With DFT-HSE06, we obtain for orthorhombic IrAl₃ in Pnma, No. 62 (remark: doubtful: it includes the strain energy of another functional's geometry) a formation energy per atom of -0.81 eV atom⁻¹.

With DFT-r2SCAN, we obtain for perovskite LuGaO3 in Pnma a formation energy per atom of -2.97 eV atom⁻¹.

Calculations on monoclinic Cd₃S₂Se in Cc, No. 9 with TM (remark: doubtful: it includes the strain energy of another functional's geometry) yield a formation energy per atom of -0.57 eV atom⁻¹.

Calculations on Sb2Si2O7 in C2/m with DFT-HSE06 yield a formation energy per atom of -2.08 eV atom⁻¹.

Calculations on monoclinic Ge₃SnSi₄ in Cm, No. 8 with DFT-r2SCAN yield a formation energy per atom of 0.05 eV atom⁻¹.

With r²SCAN+D3(BJ), we obtain for rhombohedral CaPd₄Ga₂Al in R3̄m, No. 166 (remark: doubtful: it includes the strain energy of another functional's geometry) a formation energy per atom of -0.75 eV atom⁻¹.

With MACE-MPA-0 (machine-learned potential), we obtain for tetragonal CoPt₈ in I4/mmm, No. 139 a formation energy per atom of -0.04 eV atom⁻¹.

With DFT-HSE06, we obtain for orthorhombic TiPt₅Au₃ in Imm2, No. 44 a formation energy per atom of -0.37 eV atom⁻¹.

With BLYP, we obtain for tetragonal LaCuGa₃ in I4mm, No. 107 (remark: doubtful: it includes the strain energy of another functional's geometry) a formation energy per atom of -0.45 eV atom⁻¹.

With OFR2, we obtain for orthorhombic ZrTa₅NiGe₂ in Amm2, No. 38 (remark: doubtful: it includes the strain energy of another functional's geometry) a formation energy per atom of -0.31 eV atom⁻¹.

With vdW-DF2, we obtain for orthorhombic CaPdIn₂ in Cmcm, No. 63 (remark: doubtful: it includes the strain energy of another functional's geometry) a formation energy per atom of -0.46 eV atom⁻¹.

Calculations on Rb4KH5 in R-3m with OFR2 (remark: doubtful: it includes the strain energy of another functional's geometry) yield a formation energy per atom of -0.23 eV atom⁻¹.

With DFT (LDA), we obtain for tetragonal Pd₈SeS in P4̄, No. 81 (remark: doubtful: it includes the strain energy of another functional's geometry) a formation energy per atom of -0.18 eV atom⁻¹.

With rev-vdW-DF2, we obtain for rhombohedral Mg₂Sc₂Ag₃ in R3̄m, No. 166 (remark: doubtful: it includes the strain energy of another functional's geometry) a formation energy per atom of -0.19 eV atom⁻¹.

With BEEF-vdW, we obtain for tetragonal Al₄SnGeTe₂ in I4̄, No. 82 a formation energy per atom of -0.13 eV atom⁻¹.

Calculations on Ag3Al in R-3m with DFT-r2SCAN yield a formation energy per atom of -0.02 eV atom⁻¹.